Computed values

Formula  Symmetry  Case  Theory  Remark  Result
initially bare monoclinic HfO2(-111), after adding 10.7 HF per nm²  -  one impact of a neutral 50 eV Ar atom, incident along the normal, on a line that passes 1.26 Å from H 0.3 Å below the top and 1.79 Å from F 0.2 Å below the top, slab at 0 K, at the moment of the greatest force on the projectile  HSE06 on r²SCAN geometries  not checked against measurements; one trajectory, not a mean  potential energy (relative to the slab at rest and the projectile far away) 15.59 eV
amorphous gallium zinc oxide (1:1 Ga:Zn) with one O replaced by Cl  -  at an O site originally bonded to Ga at 1.79 Å, Zn at 1.90 Å, Zn at 1.95 Å  HSE06 (relaxed in HSE06)  a learned potential made the glass; not checked against measurements; one site in one model  Fermi level, counted upwards from the conduction band minimum, at which the ion takes two electrons and parts into a neutral O vacancy and a distant ion (charge +1) -0.39 eV
monoclinic zirconia  P2_1/c  Mg_Zr–Nb_Zr center, in its lowest form at each charge  r2SCAN  the pair may not be bound; the supercell may bias an open shell's anisotropy; not checked against measurements  slope of the formation energy with tensile biaxial strain in the (001) plane (charge -3, Fermi level at the valence band top) -85 meV/%; slope of the formation energy with tensile strain under uniaxial stress along [100] (charge -3, Fermi level at the valence band top) -134 meV/%
amorphous In-Ga-Zn oxide (In:Ga:Zn = 2:2:1)  -  O atom (neighbours Ga at 1.83 Å (which has 4 O), Zn at 1.92 Å (4 O), In at 2.07 Å (5 O)), defect-free, quenched sample 7, 1 eV broadening, energy scale calibrated to ZnO's measured peak  r²SCAN with a full core hole  such values missed their lab check; a learned potential made the glass  onset of the O K-edge absorption (where the cross-section reaches 0.25 Mb) 531.97 eV; centroid of the O K-edge absorption (over 528 to 548 eV) 538.58 eV; peak energy of the O K-edge absorption (1st of 2 peaks) 537.1 eV; peak energy of the O K-edge absorption (2nd of 2 peaks) 542.5 eV